tetragonal HfSi5N8 (space group I-4), neutral Si vacancy (V_Si) (site 1 of 2), supercell size: 28 atoms
functional: HSE06@PBE
remark: doubtful
calculated widest DOS gap near the Fermi level EF: 1.354 eV

monoclinic Al6Ag (space group C2/m), Cu-for-Ag substitution (Cu_Ag), site fraction 1/4
functional: GGA-PBE
remark: doubtful
density of states within about 0.4 eV of the Fermi energy: 0.365 states/eV per atom

rhombohedral CrSiTe3 (space group R-3), 2D slab, 3-layer stack
functional: rVV10
VBM depth below vacuum: 5.17 eV

orthorhombic SiP2 (space group Pbam), neutral Si vacancy (V_Si) (site 1 of 2), supercell size: 48 atoms
functional: PBE+D3(BJ)
remark: doubtful: the moment doesn't fit the electron count, so bands are partly filled on this k-mesh
calculated HOMO-LUMO gap: 0.000 eV